Computed values

orthorhombic Os2GeSi2 in Pbcn, temperature: 300 by Boltzmann equation in r2SCAN -> r2SCAN direction-averaged lattice thermal conductivity κ_L at 300 K 5.16 W/m-K, smallest principal value of the lattice thermal conductivity tensor at 300 K from the Boltzmann transport equation with r²SCAN 4.15 W/m-K, max-to-min anisotropy ratio of the phonon thermal conductivity at 300 K from r²SCAN BTE calculations 1.52, r2SCAN average phonon linewidth-to-frequency ratio at 300 K 1.7 %, r2SCAN BTE coherent share of κ_lat at 300 K 8.00 %
normal spinel Mg2SnO4, temperature: 300 by Boltzmann equation in r2SCAN -> r2SCAN direction-averaged lattice thermal conductivity κ_L at 300 K 28.2 W/m-K, smallest principal value of the lattice thermal conductivity tensor at 300 K from the Boltzmann transport equation with r²SCAN 28.17 W/m-K, max-to-min anisotropy ratio of the phonon thermal conductivity at 300 K from r²SCAN BTE calculations 1.00, average relative linewidth ⟨Γ/ω⟩ at 300 K from the r2SCAN phonon Boltzmann equation 1.10 %, r2SCAN BTE coherent share of κ_lat at 300 K 4.00 %